Simulation summary

inward diffusion of H at the stepped Rh(211) surface (1.4 H atoms/nm², from its most stable site on the surface to that up to 2.15 Å deep, no tunneling) was studied in rev-vdW-DF2 + harmonic transition-state theory (remark: this method missed its lab check), where its log10 k (k in s⁻¹) at 200 °C equals 3.0, its log10 k (k in s⁻¹) at 300 °C equals 4.7 and its log10 k (k in s⁻¹) at 400 °C equals 5.9.